Computed values

Task: estimate the r²SCAN result for orthorhombic Ca2IrO5 in #62.
Answer: bulk modulus 94 GPa

Task: estimate the r²SCAN result for orthorhombic La3Si3Zn in #44.
Answer: bulk modulus 73 GPa

Task: estimate the PBEsol result for cubic Cr3NNb3 in #227.
Answer: bulk modulus 262 GPa

Task: estimate the r²SCAN result for monoclinic Lu6STe2 in #14.
Answer: bulk modulus 64 GPa

Task: estimate the r²SCAN result for CeFe2GeC in Cmcm.
Answer: bulk modulus 128 GPa

Task: estimate the r²SCAN result for rhombohedral ordered Hf0.75Zr0.25N in #166.
Answer: bulk modulus 276 GPa

Q: What does r²SCAN give for tetragonal Ba3F12Sc2 in #127?
A: The bulk modulus is 67 GPa.

Task: estimate the r²SCAN result for monoclinic Ge3NiY3 in #12.
Answer: bulk modulus 92 GPa

Task: estimate the r2SCAN+rVV10 result for tetragonal AuCu2Sb8Y4 in #115.
Answer: bulk modulus 77 GPa

Q: What does r2SCAN+rVV10 give for rhombohedral ordered MgTe0.25S0.75 in #160?
A: The bulk modulus is 53 GPa.

Task: estimate the r2SCAN+rVV10 result for BaSe2S in P21.
Answer: bulk modulus 39 GPa

Task: estimate the r2SCAN+U result for monoclinic Bi2MnO6Pd in #15.
Answer: bulk modulus 128 GPa

Q: What does r2SCAN+rVV10 give for Ga5As3Te3 in Pmm2?
A: The bulk modulus is 52 GPa.

Q: What does r²SCAN give for monoclinic P5Pr in #11?
A: The bulk modulus is 64 GPa.

Q: What does r²SCAN give for KSrNb2O6F in Imma?
A: The bulk modulus is 145 GPa.

Q: What does r²SCAN give for rhombohedral Fe2MgO6Pd in #146?
A: The bulk modulus is 200 GPa.

Q: What does r²SCAN give for cubic Cu4Te4Zr in #215?
A: The bulk modulus is 60 GPa.

Task: estimate the r²SCAN result for In4Sb2S9 in P21/m.
Answer: bulk modulus 24 GPa

Q: What does r²SCAN give for LaHTe in P-6m2?
A: The bulk modulus is 64 GPa.

Task: estimate the PBEsol result for Ti2Pd3 in Cmcm.
Answer: bulk modulus 177 GPa

Q: What does r²SCAN give for hexagonal HfNbPt6 in #194?
A: The bulk modulus is 261 GPa.

Q: What does r²SCAN give for monoclinic Al5FeMn4 in #12?
A: The bulk modulus is 104 GPa.

Q: What does r²SCAN give for tetragonal MnSiSm in #129?
A: The bulk modulus is 81 GPa.

Q: What does r²SCAN give for orthorhombic Hf3NSi in #63?
A: The bulk modulus is 186 GPa.